First-principles data

Q: What does DFT-LDA give for Zn-site Pt in kesterite Cu2ZnGeS4 in I-4 (1-in-5 replacement) (remark: doubtful)?
A: The total spin magnetic moment of the cell is 0.368 Bohr magnetons and the highest spin magnetic moment among all atomic sites is 0.108 Bohr magnetons.

Task: estimate the r²SCAN+rVV10 result for a neutral missing O atom (next to 2 Nb) in Ba3MnNb2O9 in P-3m1 (supercell of 30 atoms).
Answer: total spin magnetic moment of the cell 10 Bohr magnetons and highest spin magnetic moment among all atomic sites 4.236 Bohr magnetons

Task: estimate the r2SCAN meta-GGA result for Fe-site Mn in Cs4KLiFe2F12 in R-3m (1-in-4 replacement).
Answer: total spin magnetic moment of the cell 19 Bohr magnetons and highest spin magnetic moment among all atomic sites 4.142 Bohr magnetons

Task: estimate the DFT (PBEsol) result for a neutral missing H atom in CsNa2H2F in Immm (supercell of 30 atoms).
Answer: total spin magnetic moment of the cell 1 Bohr magnetons and highest spin magnetic moment among all atomic sites 0.018 Bohr magnetons

Task: estimate the Hartree-Fock result for O-site N (next to 2 Cd, 1 Ga and 1 In) in CdInGaO4 in Cm (1-in-16 replacement).
Answer: total spin magnetic moment of the cell 1 Bohr magnetons and highest spin magnetic moment among all atomic sites 0.791 Bohr magnetons

Task: estimate the HSE06 hybrid DFT result for In-site Zn (next to 1 As and 3 Sb) in InAlAsSb in R3m (1-in-8 replacement) (remark: doubtful).
Answer: total spin magnetic moment of the cell 0.000 Bohr magnetons and highest spin magnetic moment among all atomic sites 0.000 Bohr magnetons

Q: What does DFT-LDA give for a neutral missing B atom in AlBN2 in P-4m2 (supercell of 32 atoms) (remark: doubtful: the cell, or its vacuum, may be too small for this result)?
A: The total spin magnetic moment of the cell is 0.500 Bohr magnetons and the highest spin magnetic moment among all atomic sites is 0.133 Bohr magnetons.

Task: estimate the DFT (PBEsol) result for Ni substituting for Nb in rhombohedral KNbO3 in R3m (11.1% Ni) (remark: doubtful).
Answer: total spin magnetic moment of the cell 0.995 Bohr magnetons

Task: estimate the r2SCAN meta-GGA result for a neutral Na vacancy in Na2ThF6 in P321 (27-atom cell).
Answer: total spin magnetic moment of the cell 1 Bohr magnetons and highest spin magnetic moment among all atomic sites 0.108 Bohr magnetons

Q: What does DFT (PBEsol) give for Cu-site Nb in wurtz-stannite MgCu2SiS4 (1-in-8 replacement)?
A: The total spin magnetic moment of the cell is 4 Bohr magnetons and the highest spin magnetic moment among all atomic sites is 1.715 Bohr magnetons.

Task: estimate the r2SCAN meta-GGA result for Sc substituting for Ba in BaNiO3 in P63mc (1 in 6).
Answer: total spin magnetic moment of the cell 1 Bohr magnetons and highest spin magnetic moment among all atomic sites 0.327 Bohr magnetons

Task: estimate the r2SCAN meta-GGA result for Nb-site Zn in Ba2LaNbO6 in C2/m (1-in-4 replacement) (remark: doubtful).
Answer: total spin magnetic moment of the cell 0.331 Bohr magnetons and highest spin magnetic moment among all atomic sites 0.052 Bohr magnetons

Q: What does HSE06 hybrid DFT give for I substituting for Te in Ag2ZnSnS3Te in P1 (1 in 5) (remark: doubtful)?
A: The total spin magnetic moment of the cell is 1 Bohr magnetons.

Q: What does DFT-LDA give for Ga-site Zn in K2LiGaAs2 in Cmce (1-in-4 replacement) (remark: doubtful)?
A: The total spin magnetic moment of the cell is 0.001 Bohr magnetons and the highest spin magnetic moment among all atomic sites is 0.000 Bohr magnetons.

Task: estimate the HSE12s result for a neutral missing vanadium atom (site 3 of 3) in a sheet of WV3Se8 (supercell of 36 atoms).
Answer: total spin magnetic moment of the cell 9.522 Bohr magnetons and highest spin magnetic moment among all atomic sites 1.644 Bohr magnetons

Q: What does DFT (PBEsol) give for O-site C (site 1 of 3) in Sr2SnO4 in P42/ncm (1-in-16 replacement)?
A: The total spin magnetic moment of the cell is 2 Bohr magnetons and the highest spin magnetic moment among all atomic sites is 1.149 Bohr magnetons.